First-principles data

titanium trisulfide in No. 63, 2D sheet, 3L | r²SCAN+D3(BJ) | CBM depth below vacuum 5.08 eV
Mg$_{2}$ZnHg$_{7}$S$_{6}$Se$_{4}$ in No. 5 | r2SCAN | electron effective mass 0.07 m0
NbV2Cr21 in C2/m | HSEsol | DOS near E$_{F}$ (about ±0.4 eV) 0.413 states/eV per atom
Hf$_{6}$IrSb$_{2}$ in No. 157, Ir$_{Hf}$ (q = 0) center (14-fold site), 27-atom supercell, referenced to the pure elements | SevenNet-0 (machine-learned potential) | formation energy E$_{f}$ -0.06 eV